When WOs7 [P-6m2] is calculated with r²SCAN, the density is 22.10 g/cm³, the energy relative to competing phases is -3 meV atom⁻¹, the cohesion energy is 8.14 eV per atom and the DOS at E_F is 0.63 per eV per atom.
We ran r²SCAN on Cr5Te8 [P-3m1] and found that its density is 6.30 g/cm³, its energy relative to competing phases is 12 meV atom⁻¹, its cohesion energy is 3.17 eV per atom and its DOS at E_F is 0.32 per eV per atom.